Calculated properties

formula & system & method & shortest bond length Hf-O [Å] & longest bond length Hf-O [Å] & bond length Hf-O (to the adsorbate) [Å] \\
\hline
HfO$_{2}$(001) (monoclinic, hydroxylated, bridging OH at 7.6 nm⁻²) & surface Hf atom (bonded to 6 O, and to O of the adsorbate; 1.2 Å below the adsorbate-free surface's top heavy atom) beside intact adsorbed N2O, θ = 0.95 nm⁻² & r2SCAN+rVV10 & 1.98 & 2.22 & 2.59 \\